HfNF (space group P$\bar{1}$, triclinic), biaxial ε$_∥$ = +1%, (001) plane
functional: GGA-PBE
energy relative to the unstrained cell: 1.374 meV/atom
mean in-plane stress, positive in tension: 1.871 GPa

HfNbO4 (space group I41/a)
functional: GGA-PBEsol
remark: doubtful
density of states within about 0.4 eV of the Fermi level: 0.628 states/eV per atom